DFT results

## La1 Ni1 Sc2 [P4/mmm, tetragonal]
PET-OMat-S (machine-learned potential) results
bulk modulus: 50 GPa

## Ag4 Pd1 Rh1 [Pmmm, orthorhombic]
SevenNet-0 (machine-learned potential) results
bulk modulus: 105 GPa